PBEsol gives Mo3PtS4Te4 [R3m] a mean atomic volume of 21.6 Å³ per atom.

PBEsol+D3 gives CaB2S4 [I4/m] a calculated E_gap of 2.67 eV.

PBEsol gives MgCo6As4 [P-6m2] (remark: doubtful) a formation enthalpy of -0.36 eV/atom.

PBEsol gives NbSi5C6 [P-4m2] a formation enthalpy of -0.08 eV/atom.

HSE06 gives ordered In0.5Ga0.5P [P3m1] a calculated E_gap of 1.47 eV. Measurements on In0.5Ga0.5P (phase not stated) find a band gap of 1.83 eV (p-type).

PET-OMat-S (machine-learned potential) predicts that FePd2Se2 [Ibam] (-2.4% [010] uniaxial strain) has an energy difference ΔE with respect to the unstrained lattice of 3.338 meV atom⁻¹ and a uniaxial stress σ (positive in tension) of -2.691 GPa.

SCAN+rVV10 predicts that YPtSiGe [Cm] has an average DOS within approximately ±0.4 eV of the Fermi level of 0.294 states/eV per atom.

PET-OMAD-S (machine-learned potential) gives SnGe [Amm2] (-1.5% uniaxial strain along [100], other dimensions held) an energy difference ΔE with respect to the unstrained lattice of 1.037 meV atom⁻¹ and a uniaxial stress σ (positive in tension) of -0.944 GPa.

r2SCAN predicts that A15 V3Ga has a density of 6.859 g/cm³, an average distance from each atom to its closest neighbor of 2.450 Å, an a of 4.759 Å and an avg. NN distance at the V site (14 neighbors) of 2.765 Å. In experiments on it, the density is 6.6 g/cm³ (A15 (Cr3Si type)) and a = 4.816 Å (A15).

HSE06 gives Mn2N [P4_2/mnm] a total magnetic moment per atom of 2.30 μB per atom.

SG4 gives Pb2Cd2SnSe5 [P-1] (external pressure of 1 GPa) an electron effective mass m* of 0.30 m_e.

PBEsol gives Pd3CoPtNi5 [Pm] a mean atomic volume of 12.2 Å³ per atom.

WC predicts that Ti2Nb2AgCu5 [P4mm] has an average DOS within approximately ±0.2 eV of the Fermi level of 0.760 states/eV per atom, a spin polarisation of the electronic states near the Fermi level of -0.99 % and a largest local magnetic moment (spin contribution) of 0.220 μ_B.

PBEsol gives Zr4AuIn3 [P4/mmm] a formation enthalpy of -0.44 eV/atom.

PBEsol gives FrCrSe2 [R-3m] a formation enthalpy of -0.69 eV/atom.

PBEsol gives Ti3Ru4Ir2Al3 [P-3m1] (remark: doubtful: the average over energy may be far from the value at the Fermi level itself, and can even change the other way) an average DOS within approximately ±0.4 eV of the Fermi level of 0.500 states/eV per atom.